Computed values

Compound, Case, Functional, Remark, Signed vertical distance of Br above the clean slab's top atoms [angstrom], off-site displacement of Br [angstrom], Minimum Br–Si interatomic distance [angstrom], Minimum Br–Ti interatomic distance [angstrom], Bader charge on Br [e], Maximum atomic displacement d_max in the host [angstrom]
Br in place of one Ti atom in the top plane of the Si/Ti-terminated C54-TiSi2(131) surface, "axes a < b < c, Br relaxes off the site", rev-vdW-DF2, "metastable, as the impurity lies lower away from the site", 1.47, 2.10, 2.53, 2.76, -0.56, 0.20